orthorhombic Ti₃SrBa₂O₉ (space group Pmm2) by DFT-PBE → V/N 13 Å3/atom
tetragonal BST50 (space group P4/mmm), uniaxial [001] strain of -3% by PET-OMat-S (machine-learned potential) → V/N 13 Å3/atom